First-principles data

| formula | functional | remark | result |
|---|---|---|---|
| reaction cyclo[C(CH3)(O)CHCHCHCH]* → (MeCp)* + O* on Ru(0001) | harmonic transition-state theory on r²SCAN+rVV10//rev-vdW-DF2 | the same calculation in rev-vdW-DF2 missed its lab check on barriers | lg(k_fwd/s⁻¹) at 200 °C 11.3; lg(k_fwd/s⁻¹) at 300 °C 11.6; lg(k_fwd/s⁻¹) at 400 °C 11.8; 300 °C reverse rate constant per site at unit coverages, log10(k/s⁻¹) -2.9 |
| MoO2(CH3)I* + H* → MoO2I* + CH4* step on the (321) surface of Mo | harmonic transition-state theory on rev-vdW-DF2 | this method missed its lab check on barriers; only an estimate, as no saddle converged | log10 of the forward rate constant in s⁻¹ at 200 °C, per site at unit coverages -1.5; log10 of the forward rate constant in s⁻¹ at 300 °C, per site at unit coverages 1.2; log10 of the forward rate constant in s⁻¹ at 400 °C, per site at unit coverages 3.0; 300 °C reverse rate constant per site at unit coverages, log10(k/s⁻¹) 5.8 |